{"formula": "tetragonal Cu2NF", "sg": "P-4m2", "case": "C(N) center, 12.5% C", "xc": "PBEsol", "electronic DOS in a window of about ±0.4 eV centered on the Fermi energy [states/eV per atom]": 0.339}
{"formula": "trigonal In-La-Tl-Ga compound In3La3TlGa2", "sg": "P3", "case": "Ge(Ga) center (next to 3 In and 6 La), 1 in 6", "xc": "PBE", "electronic DOS in a window of about ±0.4 eV centered on the Fermi energy [states/eV per atom]": 0.630}